H-terminated Si(001)-(2×1) under −3.0% in-plane strain, neutral As atom on Si's site, A = 2.22 nm² per surface cell by rev-vdW-DF2//r2SCAN+rVV10 (remark: r2SCAN+rVV10 missed its lab check) -> segregation energy to the 6th atomic layer from the 9th (negative = energetically favored) 0.01 eV, segregation energy from the ninth atomic layer to the top atomic layer, with that site's H gone to the gas as ½ H2 (negative if favourable) -0.84 eV
single Al interstitial in amorphous SiOₓ, x = 1.5, averaged over the lowest-energy site in each cell by r2SCAN (remark: not checked against measurements; the glass is a bond-switching model) -> E(0/+) - E_VBM 1.31 eV
bare Cu(111) surface, inhibitor layer of CF3COOH (bound by CF3COOH → C2O2F3* + ½ H2), 1.48 nm² supercell, coverage of 0.7 molecules/nm² by r2SCAN+rVV10 -> surface work function 5.30 eV
α-Si₃N₄, Sb-for-Si substitution, 6c site, 4-fold coordinated by nitrogen, average site–N distance 1.74 Å by DD-RSH-CAM (remark: this charge state isn't settled) -> closest antimony–nitrogen distance, charge state +1 1.91 Å, distance of the Sb atom from the lattice site, charge +1 0.09 Å, closest antimony–nitrogen distance, charge state -1 2.05 Å, distance of the Sb atom from the lattice site, charge -1 1.66 Å, closest antimony–nitrogen distance, charge state -2 2.06 Å, distance of the Sb atom from the lattice site, charge -2 1.71 Å
hydroxylated m-HfO₂(1̄11) with terminal and bridging OH coverages of 2.3 and 2.3 nm⁻², Si atom (in C3H9Si; bonded to 3 C, and to O of the surface) of the adsorbed product of the step O-H* + SiMe3Cl → O-SiMe3* + HCl, coverage 0.76 × 10¹⁴ cm⁻² by r2SCAN ΔSCF on r2SCAN+rVV10 geometries (remark: not checked against measurements; the product may have lower forms) -> Si 2p3/2 photoelectron line shift in binding energy, with Si coordinated to 3 C and one Cl in TMCS vapor set to zero -1.52 eV, initial-state part of the Si 2p3/2 shift (relative to Si bonded to 3 C and Cl in gaseous SiMe3Cl) -0.56 eV, final-state (screening) part of the Si 2p3/2 shift (relative to Si bonded to 3 C and Cl in gaseous SiMe3Cl) -0.96 eV
Si(100)-(2×1) surface with every surface dimer terminated by one H per atom, etch step H2O2(g) → H2O (near the surface, with no covalent bond to it) + O (on the site's own Si and its neighbour Si), with the surface's Si-Si parted (the first reaction of H2O2 near the Si-Si back bond of (*O)(*Si)(*SiH)SiH; O inserted in one of its back bonds), surface area of 1.18 nm² per cell by r2SCAN+rVV10 -> difference in zero-point energy between the transition state and the adsorbed state (TS minus adsorbed) -0.05 eV, zero-point energy correction to the transition-state energy, relative to the separated reactants 0.00 eV, ZPE correction to the adsorption energy before reaction 0.05 eV, ΔE_ZPE for the reaction, from isolated reactants to product 0.05 eV
a-Ga₂O₃, O atom (bonded to 3 Ga; 3.21 Å from the defect) at interstitial H (charge -1; as a hydroxyl; nearest metals Ga at 2.4 Å, Ga at 2.5 Å, Ga at 2.5 Å, Ga at 2.6 Å and Ga at 2.9 Å) by LAK on r2SCAN geometries (remark: such values missed their lab check; a learned potential made the glass; metals trap two of the electrons, and in HSE06 such forms are almost never as stable as charge +1) -> nuclear quadrupole coupling constant C_Q of ¹⁷O 4.67 MHz
amorphous In-Ga-Zn-O (In:Ga:Zn = 3:1:2), Zn atom (bonded to 5 O at 1.97 to 2.15 Å), quenched sample no. 7, free of defects by r2SCAN with semicore states (remark: such values missed their lab check; a learned potential made the glass) -> ⁶⁷Zn quadrupolar coupling constant C_Q -16.4 MHz
LaLuO₃ crystallized in a perovskite lattice, (001) film, biaxial ε_∥ = 0%, SG Pnma by PBEsol (remark: not checked against measurements) -> lowest Γ-point optical phonon frequency (20-atom cell, no LO-TO splitting) 76 cm-1, highest Γ-point optical phonon frequency (20-atom cell, without LO-TO splitting) 638 cm-1
wurtzite BeO (P63mc), Li on Be's site, charge -1 by HSE06 -> on-site IFC of Li (softest axis) 9.4 eV/Å², on-site force constant of Li along the intermediate principal axis 10.8 eV/Å², largest eigenvalue of the on-site force-constant matrix of Li 10.8 eV/Å²
gas-phase reaction SiI3OC(CH3)(CHC(CH3)(O)) → SiIOC(CH3)(CHC(CH3)(O)) + I2 by RPBE//PBE0-D3(BJ) (remark: not checked against measurements) -> molar enthalpy of reaction at 298 K 131.5 kJ mol⁻¹
LuOs₂ (P6₃/mmc, #194), single-crystalline, (101̄1) top surface, in-plane current with I ⟂ [1̄21̄0], specularity parameter p = 0 at all surfaces by r2SCAN + a Boltzmann size-effect model (remark: not checked against measurements; its bulk resistivity comes from a calculation that missed its lab check; the mean free path is too short for Boltzmann transport to be reliable) -> resistivity of a 5 nm wide square wire at 295 K 78.4 micro-ohm cm, resistivity of a 10 nm wide square wire at 295 K 70.3 micro-ohm cm, resistivity of a 20 nm wide square wire at 295 K 66.3 micro-ohm cm
Pd₂Si (P6̄2m, #189), substitutional Pd on the Si sublattice paired with a single Si vacancy by PBEsol (remark: the same calculation in r2SCAN missed its lab check on diffusion in compounds; a lower path may exist; may not be converged with the cell's size; the crystal distorts easily, so it may depend on the cell) -> basal-plane migration energy 1.97 eV, basal-plane diffusion activation energy Q, E_f + E_m, stoichiometric composition at 300 °C 5.35 eV
Si-O scission by HF₂⁻(aq) in Si(OH)₃-OHf(OH)₃ (Hf silicate cluster), with 3 extra explicit water molecules and 1 M etchant, via an associative route by ωB97M-V/C-PCM//B3LYP-D4 (remark: this method missed its lab check; the metal has fewer neighbors than in many solids, so may react far more easily than its film; the metal may hold too few waters; forms with a further bridge, which can be much lower, were left out) -> maximum Gibbs energy rise from the reactants or any minimum to a later transition state at 25 °C 47.7 kJ mol⁻¹, base-10 logarithm of the per-bond Eyring rate in s⁻¹ at 25 °C and an etchant concentration of 1 mol L⁻¹ 4.4
Ge-doped GaAs (F-43m, 6.9×10²⁰ cm⁻³, 3.12% of Ga sites substituted), neutral dopants in a periodic supercell, undoped r2SCAN lattice parameters, without SOC by LAK on r2SCAN geometries (remark: not checked against measurements) -> L-valley energy relative to the conduction band minimum in the undoped host 0.269 eV
[Sr(H₂PO₄)(H₂O)₇]⁺ in aqueous solution, square antiprismatic, singlet, ligand bound by 1 phosphoryl O, protonated at phosphoryl O ×2; ligand, in any protonation state: phosphate by ωB97M-V/SMD//B3LYP-D4 with no outer waters -> net atomic charge of strontium from intrinsic atomic orbitals 1.78 e, IAO-derived net charge of bound H₂PO₄ -0.96 e, ⟨q_IAO⟩ of the H₂O ligands 0.02 e, q_IAO(most positive H) 0.432 e